the reaction RhO(EtCp)* → RhO* + (EtCp)* on Rh(211) by rev-vdW-DF2 (remark: the saddle has no imaginary mode on a rigid slab; the barrier may be far too high, as the path may not begin at the reactant's lowest pose) -> stretched Rh-C bond length in the TS geometry (bond breaking) 2.92 Å, net atomic Bader charges summed over the adsorbate in the transition state -0.71 e, ΔZPE‡ (forward) -0.05 eV